formula & space group & expt. & theory & result \\
\hline
TbMn₆Ge₆ & P6/mmm & - & PBEsol & ρ (I ∥ a) at 300 K 62 μΩ·cm; electrical resistivity along the c axis at 300 K 100 μΩ·cm \\
IrCa$_2$Si & No. 160 & - & PBEsol + spin-orbit coupling & ρ (I ∥ a) at 300 K 34 μΩ·cm; electrical resistivity along the c axis at 300 K 80 μΩ·cm \\
Y2NiIn8 & P4/mmm & - & r2SCAN & ρ (I ∥ a) at 300 K 14 μΩ·cm; electrical resistivity along the c axis at 300 K 32 μΩ·cm \\
Ti$_5$Ga$_2$N$_3$ & No. 166 & - & r2SCAN & ρ (I ∥ a) at 300 K 52 μΩ·cm; electrical resistivity along the c axis at 300 K 72 μΩ·cm \\
Al$_5$Ag$_2$Sr & No. 71 & - & r2SCAN & ρ (I ∥ a) at 300 K 9.5 μΩ·cm; b-axis resistivity at 300 K 18 μΩ·cm; electrical resistivity along the c axis at 300 K 15 μΩ·cm \\
PdLaSb$_2$ & No. 129 & - & PBEsol + spin-orbit coupling & ρ (I ∥ a) at 300 K 82 μΩ·cm; electrical resistivity along the c axis at 300 K 260 μΩ·cm \\
δ-Ni2Al3 & P-3m1 & - & r2SCAN & ρ (I ∥ a) at 300 K 4.5 μΩ·cm; electrical resistivity along the c axis at 300 K 6.5 μΩ·cm \\
Pd$_3$S$_8$ & No. 148 & - & r2SCAN & ρ (I ∥ a) at 300 K 41 μΩ·cm; electrical resistivity along the c axis at 300 K 44 μΩ·cm \\
Ni2PdSb6 & P-31m & - & PBEsol + spin-orbit coupling & ρ (I ∥ a) at 300 K 24 μΩ·cm; electrical resistivity along the c axis at 300 K 18 μΩ·cm \\
ErNiGa4 & Cmcm & - & r2SCAN & ρ (I ∥ a) at 300 K 15 μΩ·cm; b-axis resistivity at 300 K 36 μΩ·cm; electrical resistivity along the c axis at 300 K 21 μΩ·cm \\
TaYB$_4$ & No. 191 & - & r2SCAN & ρ (I ∥ a) at 300 K 6.9 μΩ·cm; electrical resistivity along the c axis at 300 K 14 μΩ·cm \\
TiOsP & P-62m & - & PBEsol + spin-orbit coupling & ρ (I ∥ a) at 300 K 440 μΩ·cm; electrical resistivity along the c axis at 300 K 86 μΩ·cm \\
Cu$_3$Si & No. 139 & Cu3Si (phase not stated): resistivity 53 μΩ cm (film, 293 K) & r2SCAN & ρ (I ∥ a) at 300 K 5.4 μΩ·cm; electrical resistivity along the c axis at 300 K 6.7 μΩ·cm \\
Cu$_2$LaGe$_2$ & No. 139 & - & r2SCAN & ρ (I ∥ a) at 300 K 16 μΩ·cm; electrical resistivity along the c axis at 300 K 13 μΩ·cm \\
Ti$_2$CN & No. 166 & - & r2SCAN & ρ (I ∥ a) at 300 K 13 μΩ·cm; electrical resistivity along the c axis at 300 K 14 μΩ·cm \\
PtSi & No. 140 & PtSi (Pnma): resistivity 30 μΩ cm; PtSi (phase not stated): resistivity 28 μΩ cm (single crystal, high-purity bulk) & PBEsol + spin-orbit coupling & ρ (I ∥ a) at 300 K 42 μΩ·cm; electrical resistivity along the c axis at 300 K 13 μΩ·cm \\
ε-W$_2$C & - & W2C (Fe2N type, P63/mmc): resistivity 81 μΩ cm; W2C (α): resistivity 80 μΩ cm (298 K) & PBEsol + spin-orbit coupling & ρ (I ∥ a) at 300 K 52 μΩ·cm; electrical resistivity along the c axis at 300 K 48 μΩ·cm \\
Ti3TaAl2C2 & P3m1 & - & r2SCAN & ρ (I ∥ a) at 300 K 16 μΩ·cm; electrical resistivity along the c axis at 300 K 46 μΩ·cm \\
ZnCu$_6$Ge & No. 187 & - & r2SCAN & ρ (I ∥ a) at 300 K 8.4 μΩ·cm; electrical resistivity along the c axis at 300 K 5.3 μΩ·cm \\
V2B3 & Cmcm & - & r2SCAN & ρ (I ∥ a) at 300 K 13 μΩ·cm; b-axis resistivity at 300 K 17 μΩ·cm; electrical resistivity along the c axis at 300 K 11 μΩ·cm \\
FeB-type ThSi & - & - & r2SCAN & ρ (I ∥ a) at 300 K 79 μΩ·cm; b-axis resistivity at 300 K 64 μΩ·cm; electrical resistivity along the c axis at 300 K 49 μΩ·cm \\
Nb4N5 & I4/m & - & r2SCAN & ρ (I ∥ a) at 300 K 140 μΩ·cm; electrical resistivity along the c axis at 300 K 76 μΩ·cm \\
Pt$_4$Si & No. 129 & - & r2SCAN & ρ (I ∥ a) at 300 K 9.8 μΩ·cm; electrical resistivity along the c axis at 300 K 19 μΩ·cm \\
SnBa & No. 63 & - & PBEsol + spin-orbit coupling & ρ (I ∥ a) at 300 K 70 μΩ·cm; b-axis resistivity at 300 K 230 μΩ·cm; electrical resistivity along the c axis at 300 K 39 μΩ·cm \\